DFT results

compound; space group; case; functional; remark; result
calcium tin phosphide Ca4SnP; P4/mmm, tetragonal; (101) surface plane, 4.1 Å thick layer; DFT-HSE06; -; density of states within about 0.2 eV of the Fermi level 0.548 states/eV per atom
ordered Sr0.375Ca0.625; R-3m, rhombohedral; (11-20) surface plane, 10.0 Å thick layer; optB88-vdW; doubtful; density of states within about 0.2 eV of the Fermi level 1.472 states/eV per atom
titanium molybdenum carbide Ti3MoC3; Cmcm, orthorhombic; (001) surface plane, 8.6 Å thick layer; DFT (LDA); -; density of states within about 0.2 eV of the Fermi level 0.294 states/eV per atom
HfZr2Ag; P4/mmm; -; r2SCAN+D3(BJ)-ATM; -; density of states within about 0.2 eV of the Fermi level 0.712 states/eV per atom
intermetallic RuRh2Co; P4/mmm, tetragonal; (110) surface plane, 3.7 Å thick layer; DFT (LDA); -; "density of states within about 0.2 eV of the Fermi level 1.772 states/eV per atom; spin polarisation near the Fermi level -24.94 %; largest spin moment on one atom 1.700 μB"
intermetallic CuZn3Ga; Cmcm, orthorhombic; (010) surface plane, 11.5 Å thick layer; DFT-r2SCAN; doubtful; density of states within about 0.2 eV of the Fermi level 0.307 states/eV per atom
intermetallic ZrIrCuAl; F-43m, cubic; (110) surface plane, 6.6 Å thick layer; DFT-PBEsol; -; density of states within about 0.2 eV of the Fermi level 0.636 states/eV per atom
CaPtGe; Imm2; (100) surface, 6.5 Å film; DFT-PBEsol; -; density of states within about 0.2 eV of the Fermi level 0.482 states/eV per atom
intermetallic CoPtNi2; I-4m2, tetragonal; (100) surface plane, 3.6 Å thick layer; DFT-HSE06; -; "density of states within about 0.2 eV of the Fermi level 0.298 states/eV per atom; spin polarisation near the Fermi level -20.33 %; largest spin moment on one atom 2.346 μB"
intermetallic NiPtBi2; P-3m1, trigonal; (10-10) surface plane, 11.1 Å thick layer; vdW-DF-C09; -; density of states within about 0.2 eV of the Fermi level 0.612 states/eV per atom
intermetallic Mo2Rh2Pt5; C2/m, monoclinic; (001) surface plane, 15.6 Å thick layer; HSE12s; -; density of states within about 0.2 eV of the Fermi level 0.869 states/eV per atom
intermetallic Be2Hf; P6/mmm, hexagonal; (11-20) surface plane, 5.7 Å thick layer; DFT-PBEsol; -; density of states within about 0.2 eV of the Fermi level 0.901 states/eV per atom
hafnium niobium molybdenum carbide Hf2NbMoC4; R3m, rhombohedral; -; MS0; -; density of states within about 0.2 eV of the Fermi level 0.301 states/eV per atom
zirconium cobalt silicide Zr3CoSi2; Pnma, orthorhombic; (001) surface plane, 10.3 Å thick layer; HSEsol; -; density of states within about 0.2 eV of the Fermi level 0.564 states/eV per atom
intermetallic SrIrIn2; Cmcm, orthorhombic; (001) surface plane, 8.0 Å thick layer; DFT-r2SCAN; -; density of states within about 0.2 eV of the Fermi level 0.483 states/eV per atom
intermetallic MoFePtNi; -; (100) slab, around 7 angstroms thick, outermost iron swapped out for chromium; DFT-r2SCAN; doubtful; "density of states within about 0.2 eV of the Fermi level 0.869 states/eV per atom; spin polarisation near the Fermi level -2.93 %; largest spin moment on one atom 3.603 μB"